DFT results

[transition-state theory on optB88-vdW//r2SCAN+rVV10] amorphous Si3N4 film surface with NH2 and NH site densities of 4.3 and 4.3 nm⁻², respectively, bis(ethylbenzene)molybdenum adsorbed on a full inhibitor layer of acetylacetone (enol) (bound by Hacac + NH2* → C5H7O2* + NH3; 3.4 per nm²), 1.16 nm² surface unit cell (remark: not checked against measurements; one patch of a glass that a learned potential made; the slab has a lower form; with estimated vibrations): k_B T² d ln k_des/dT for molecular desorption at 250 °C = 1.00 eV, log10 of the molecular desorption rate constant in s⁻¹ at 150 °C = 6.5, log10 of the molecular desorption rate constant in s⁻¹ at 250 °C = 8.8, log10 of the molecular desorption rate constant in s⁻¹ at 350 °C = 10.4